{"compound": "copper sigma-11 (113) grain boundary", "method": "r²SCAN (VASP, on a learned potential's structure, cutoff ev: 450, grain ang: 15, mesh ang: 45, relaxed ang: 10)", "boundary energy γ [J/m²]": 0.36}
{"compound": "clean Mo Σ3(111) GB", "method": "HSE06 (our DFT code, on a learned potential's structure, mesh ang: 24)", "boundary energy γ [J/m²]": 2.375}